Calculations on MnHfTe4 (space group P2/m) with r2SCAN+rVV10 yield a distance between the nearest manganese and tellurium atoms of 2.74 angstrom and a distance between the nearest hafnium and tellurium atoms of 2.84 angstrom.

With r2SCAN meta-GGA, we obtain for tetragonal Zr3Si2 (space group P4/mbm) a Si–Si nearest-neighbor distance of 2.45 angstrom and a distance between the nearest zirconium and silicon atoms of 2.76 angstrom.

With r2SCAN meta-GGA, we obtain for monoclinic Sr5La6Ta4O24 (space group C2/c) a distance between the nearest tantalum and oxygen atoms of 1.96 angstrom, a distance between the nearest lanthanum and oxygen atoms of 2.28 angstrom and a distance between the nearest strontium and oxygen atoms of 2.49 angstrom.

With r2SCAN+U, we obtain for monoclinic Gd2V2O7 (space group C2) a distance between the nearest vanadium and oxygen atoms of 1.78 angstrom and a distance between the nearest gadolinium and oxygen atoms of 2.26 angstrom.

Calculations on orthorhombic YbPt (space group Pnma) with r2SCAN meta-GGA yield a Pt–Pt nearest-neighbor distance of 2.81 angstrom and a distance between the nearest ytterbium and platinum atoms of 2.90 angstrom.

Calculations on NaInGeSe4 (space group I-4) with r2SCAN+rVV10 yield a distance between the nearest germanium and selenium atoms of 2.36 angstrom, a distance between the nearest indium and selenium atoms of 2.61 angstrom and a distance between the nearest sodium and selenium atoms of 2.94 angstrom.

Calculations on cubic Rb2BiPuO6 (space group Fm-3m) with r2SCAN+U yield a distance between the nearest plutonium and oxygen atoms of 2.02 angstrom, a distance between the nearest bismuth and oxygen atoms of 2.32 angstrom and a distance between the nearest rubidium and oxygen atoms of 3.07 angstrom.

Calculations on C5H13ClN2O (space group P21) with r2SCAN+rVV10 yield a distance between the nearest hydrogen and nitrogen atoms of 1.01 angstrom, a distance between the nearest carbon and hydrogen atoms of 1.09 angstrom, a distance between the nearest carbon and oxygen atoms of 1.24 angstrom and a distance between the nearest hydrogen and chlorine atoms of 2.16 angstrom.

Calculations on orthorhombic Sc3PdO (space group Cmcm) with r2SCAN meta-GGA yield a distance between the nearest scandium and oxygen atoms of 2.22 angstrom and a distance between the nearest scandium and palladium atoms of 2.74 angstrom.

Calculations on orthorhombic FeC6N2H4Br2 (space group Pmc21) with r2SCAN+rVV10 yield a distance between the nearest carbon and hydrogen atoms of 1.08 angstrom, a distance between the nearest carbon and nitrogen atoms of 1.15 angstrom, a C–C nearest-neighbor distance of 1.38 angstrom, a distance between the nearest iron and nitrogen atoms of 2.04 angstrom and a distance between the nearest iron and bromine atoms of 2.61 angstrom.

Calculations on hexagonal Sn2TaNbSe4 (space group P-6m2) with r2SCAN meta-GGA yield a distance between the nearest niobium and selenium atoms of 2.59 angstrom, a distance between the nearest tantalum and selenium atoms of 2.59 angstrom and a distance between the nearest tin and selenium atoms of 2.91 angstrom.

With r2SCAN+rVV10, we obtain for monoclinic C18H28N2O9 (space group C2) a distance between the nearest hydrogen and oxygen atoms of 0.97 angstrom, a distance between the nearest hydrogen and nitrogen atoms of 1.03 angstrom, a distance between the nearest carbon and hydrogen atoms of 1.08 angstrom, a distance between the nearest carbon and oxygen atoms of 1.25 angstrom and a C–C nearest-neighbor distance of 1.39 angstrom.

With r2SCAN meta-GGA, we obtain for tetragonal La2PtCu4Ga3 (space group P-4m2) a distance between the nearest copper and gallium atoms of 2.45 angstrom, a distance between the nearest platinum and copper atoms of 2.54 angstrom and a distance between the nearest lanthanum and copper atoms of 3.21 angstrom.

Calculations on orthorhombic Na3NpO4 (space group Fmmm) with r2SCAN+U yield a distance between the nearest neptunium and oxygen atoms of 1.97 angstrom and a distance between the nearest sodium and oxygen atoms of 2.37 angstrom.

With r2SCAN+rVV10, we obtain for BiSn5Se6 (space group C2/m) a distance between the nearest tin and selenium atoms of 2.96 angstrom and a distance between the nearest bismuth and selenium atoms of 2.98 angstrom.

Calculations on RbPuF5 (space group C2/c) with r2SCAN meta-GGA yield a distance between the nearest plutonium and fluorine atoms of 2.10 angstrom and a distance between the nearest rubidium and fluorine atoms of 2.76 angstrom.